First-principles data

With DFT-PBEsol, we obtain for HfZrCdAg (P4mm) a bulk modulus of 105 GPa.
Calculations on GaAlB2N4 (Cm) (-2.4% biaxial strain in the (100) plane, other dimensions held) with DFT-HSE06 yield a calculated smallest direct gap of 5.521 eV.
Calculations on AsSb3Se4Te2 (Pm) with r2SCAN+D3(BJ) yield a formation energy of -0.15 eV/atom.
Calculations on CaSiTeO6 (P-6c2) (+3% uniaxial strain along [0001]) with DFT-r2SCAN yield a mean transverse strain of -0.312 %.
With DFT-HSE06, we obtain for WRh (Pmma) (-1.2% biaxial strain in the (010) plane) (remark: doubtful) an energy relative to the unstrained cell of 8.822 meV/atom.
With DFT-r2SCAN, we obtain for NaAgGa2S2Te2 (C2) a density of 4.658 g/cm³, a mean distance to the nearest neighbour of 2.474 Å, a lattice constant a of 8.622 Å, a lattice constant c of 6.052 Å and a β of the conventional cell of 130.8 °.
Calculations on K2LuTlI6 (R3) with DFT-PBEsol yield an elastic constant C13 of 10.73 GPa, an elastic constant C33 of 12.29 GPa, an elastic constant C44 of 6.03 GPa, a Poisson's ratio (Hill average) of 0.365, a longitudinal speed of sound in a polycrystal of 1.984 km/s and a transverse speed of sound in a polycrystal of 0.914 km/s.
With LAK, we obtain for W2MoCr (Fm-3m) (on the lattice of V2MoCr) a density of states within about 0.2 eV of the Fermi level of 0.338 states/eV per atom, a mean Fermi velocity of 5.443 10⁵ m/s, a spin polarisation near the Fermi level of -9.91 % and a largest spin moment on one atom of 0.666 μB.